Calculated properties

formula; case; theory; remark; result
freestanding (110)-oriented cubic fluorite CeO2 (Fm-3m) film 8 cation layers thick; with 6 H2O taken up on each face per 42 Å² cell; r²SCAN+rVV10; not checked against measurements; "mean bond length of O bound to 3 cations (at the surface) 2.25 Å; mean Bader charge of O bound to 3 cations (at the surface) -1.14 e; mean bond length of OH bound to 1 cation (at the surface) 2.34 Å; mean Bader charge of OH bound to 1 cation (at the surface) -0.66 e; mean bond length of OH bound to 3 cations (at the surface) 2.46 Å; mean Bader charge of OH bound to 3 cations (at the surface) -0.63 e"
substrate-free Hf0.5Zr0.5O2 film with a thickness of 2 cation layers, cut parallel to the (001) plane of the polar Pca21 crystal; polar axis c, Hf and Zr in alternate planes, with 2 H2O taken up on each face and 1 × (H⁺ taken off on the positive face and H⁺ added on the negative face) per 26 Å² cell; r²SCAN+rVV10; not checked against measurements; "mean bond length of O bound to 3 cations (at the polarization's negative face) 2.11 Å; mean Bader charge of O bound to 3 cations (at the polarization's negative face) -1.32 e; mean bond length of OH bound to 1 cation (at the polarization's negative face) 2.10 Å; mean Bader charge of OH bound to 1 cation (at the polarization's negative face) -0.70 e; mean bond length of OH bound to 2 cations (at the polarization's negative face) 2.17 Å; mean Bader charge of OH bound to 2 cations (at the polarization's negative face) -0.68 e"
substrate-free ZrO2 film with a thickness of 6 cation layers, cut parallel to the (001) plane of the polar Pca21 crystal; polar axis c, with 2 × (O added as a peroxide) on each face per 27 Å² cell, faces named by its polarization as cut; r²SCAN+rVV10; "not checked against measurements; the film left that phase as it relaxed, and what it became depends on the search"; "mean bond length of O bound to 3 cations (at the polarization's positive face) 2.07 Å; mean Bader charge of O bound to 3 cations (at the polarization's positive face) -1.30 e; mean bond length of O bound to 4 cations (at the polarization's positive face) 2.24 Å; mean Bader charge of O bound to 4 cations (at the polarization's positive face) -1.37 e; mean bond length of peroxide O bound to 1 cation (at the polarization's positive face) 2.02 Å; mean Bader charge of peroxide O bound to 1 cation (at the polarization's positive face) -0.51 e"
substrate-free ultrathin HfO2 film (polar orthorhombic Pmn21 parent phase, (011) orientation, 5 cation layers); indexed on a 3.4 × 5.1 × 3.8 Å cell, with 2 H2O taken up on each face per 43 Å² cell, faces named by its polarization as cut; r²SCAN+rVV10; "not checked against measurements; the film left that phase as it relaxed, and what it became depends on the search"; "mean bond length of O bound to 3 cations (at the polarization's positive face) 2.12 Å; mean Bader charge of O bound to 3 cations (at the polarization's positive face) -1.32 e; mean bond length of O bound to 4 cations (at the polarization's positive face) 2.17 Å; mean Bader charge of O bound to 4 cations (at the polarization's positive face) -1.35 e; mean bond length of OH bound to 1 cation (at the polarization's positive face) 2.09 Å; mean Bader charge of OH bound to 1 cation (at the polarization's positive face) -0.69 e"
free-standing (01-11) film of 8 cation layers cut from hexagonal (P-3m1) La2O3; indexed on a 3.9 × 3.9 × 6.1 Å cell, bare; r²SCAN+rVV10; not checked against measurements; "mean bond length of O bound to 3 cations (at the surface) 2.34 Å; mean Bader charge of O bound to 3 cations (at the surface) -1.37 e; mean bond length of O bound to 4 cations (at the surface) 2.35 Å; mean Bader charge of O bound to 4 cations (at the surface) -1.34 e; mean bond length of O bound to 5 cations (at the surface) 2.70 Å; mean Bader charge of O bound to 5 cations (at the surface) -1.44 e"
free-standing wurtzite (P6_3mc) ZnO(0001) slab with 10 cation layers; bare; r²SCAN+rVV10; "not checked against measurements; the relaxation didn't fully converge"; "mean bond length of O bound to 3 cations (at the polarization's negative face) 1.89 Å; mean Bader charge of O bound to 3 cations (at the polarization's negative face) -1.15 e"